Calculated properties

HSE06+SOC gives hole carriers in Cu2CdSnTe3S (space group Cm, No. 8) a Seebeck coefficient at 300 K (doping 1e+18 per cm³) of 410 μV/K, a Seebeck coefficient at 300 K (doping 1e+19 per cm³) of 228 μV/K, a Seebeck coefficient at 300 K (doping 1e+20 per cm³) of 104 μV/K and a Seebeck coefficient at 300 K (doping 1e+21 per cm³) of 39 μV/K.
DFT-HSE06 predicts that hole carriers in monoclinic PrNbO4 has a Seebeck coefficient at 300 K (doping 1e+18 per cm³) of 665 μV/K, a Seebeck coefficient at 300 K (doping 1e+19 per cm³) of 468 μV/K, a Seebeck coefficient at 300 K (doping 1e+20 per cm³) of 275 μV/K and a Seebeck coefficient at 300 K (doping 1e+21 per cm³) of 107 μV/K.
HSE06+SOC gives hole carriers in InVO4 (space group I4_1/amd, No. 141) a Seebeck coefficient at 300 K (doping 1e+18 per cm³) of 676 μV/K, a Seebeck coefficient at 300 K (doping 1e+19 per cm³) of 478 μV/K, a Seebeck coefficient at 300 K (doping 1e+20 per cm³) of 282 μV/K and a Seebeck coefficient at 300 K (doping 1e+21 per cm³) of 105 μV/K.
HSE06+SOC gives hole carriers in Sr2CuGaO3S (space group P4/nmm, No. 129) a Seebeck coefficient at 300 K (doping 1e+18 per cm³) of 598 μV/K, a Seebeck coefficient at 300 K (doping 1e+19 per cm³) of 399 μV/K, a Seebeck coefficient at 300 K (doping 1e+20 per cm³) of 201 μV/K and a Seebeck coefficient at 300 K (doping 1e+21 per cm³) of 37 μV/K.
HSE06+SOC predicts that conduction electrons in LaYO2 (space group R-3m, No. 166) has a Seebeck coefficient at 300 K (doping 1e+18 per cm³) of -19 μV/K, a Seebeck coefficient at 300 K (doping 1e+19 per cm³) of -21 μV/K, a Seebeck coefficient at 300 K (doping 1e+20 per cm³) of -40 μV/K and a Seebeck coefficient at 300 K (doping 1e+21 per cm³) of -39 μV/K.
r2SCAN+SOC gives hole carriers in fergusonite LaNbO4 a Seebeck coefficient at 300 K (doping 1e+18 per cm³) of 688 μV/K, a Seebeck coefficient at 300 K (doping 1e+19 per cm³) of 490 μV/K, a Seebeck coefficient at 300 K (doping 1e+20 per cm³) of 294 μV/K and a Seebeck coefficient at 300 K (doping 1e+21 per cm³) of 115 μV/K.
HSE06+SOC gives holes in LiYS2 (space group R-3m) a Seebeck coefficient at 300 K (doping 1e+18 per cm³) of 567 μV/K, a Seebeck coefficient at 300 K (doping 1e+19 per cm³) of 368 μV/K, a Seebeck coefficient at 300 K (doping 1e+20 per cm³) of 172 μV/K and a Seebeck coefficient at 300 K (doping 1e+21 per cm³) of 51 μV/K.
r2SCAN+SOC predicts that holes in Li2BaMg2Si2 (space group R-3m) (remark: The undoped crystal's own electrons and holes change the coefficient by 10 μV/K or more up to 10²⁰ per cm³ at 300 K, up to 10²⁰ at 600 K and up to 10²⁰ at 900 K, and the second set's often at heavier doping and lower temperature too. Those values, of which some even have their sign reversed, hang on the overlap, and on giving electrons and holes the same relaxation time. r2SCAN can close a real gap. HSE06 gives these bands no gap) has a Seebeck coefficient at 300 K (doping 1e+18 per cm³) of -19 μV/K, a Seebeck coefficient at 300 K (doping 1e+19 per cm³) of -15 μV/K, a Seebeck coefficient at 300 K (doping 1e+20 per cm³) of 29 μV/K and a Seebeck coefficient at 300 K (doping 1e+21 per cm³) of 23 μV/K.
r2SCAN+SOC gives hole carriers in CsLaCdTe3 (space group Cmcm, No. 63) a Seebeck coefficient at 300 K (doping 1e+18 per cm³) of 481 μV/K, a Seebeck coefficient at 300 K (doping 1e+19 per cm³) of 289 μV/K, a Seebeck coefficient at 300 K (doping 1e+20 per cm³) of 135 μV/K and a Seebeck coefficient at 300 K (doping 1e+21 per cm³) of 39 μV/K.
HSE06+SOC gives holes in BaS3 (space group P21212) a Seebeck coefficient at 300 K (doping 1e+18 per cm³) of 659 μV/K, a Seebeck coefficient at 300 K (doping 1e+19 per cm³) of 461 μV/K, a Seebeck coefficient at 300 K (doping 1e+20 per cm³) of 265 μV/K and a Seebeck coefficient at 300 K (doping 1e+21 per cm³) of 93 μV/K.
HSE06+SOC gives hole carriers in LiAlMo2O8 (space group P-1, No. 2) (remark: The holes are so heavy that they may hop rather than move in bands, which the calculation assumes) a Seebeck coefficient at 300 K (doping 1e+18 per cm³) of 788 μV/K, a Seebeck coefficient at 300 K (doping 1e+19 per cm³) of 589 μV/K, a Seebeck coefficient at 300 K (doping 1e+20 per cm³) of 391 μV/K and a Seebeck coefficient at 300 K (doping 1e+21 per cm³) of 197 μV/K.
HSE06+SOC predicts that hole carriers in Ag2CuPTe4 (space group I-4, No. 82) has a Seebeck coefficient at 300 K (doping 1e+18 per cm³) of 321 μV/K, a Seebeck coefficient at 300 K (doping 1e+19 per cm³) of 159 μV/K, a Seebeck coefficient at 300 K (doping 1e+20 per cm³) of 79 μV/K and a Seebeck coefficient at 300 K (doping 1e+21 per cm³) of 35 μV/K.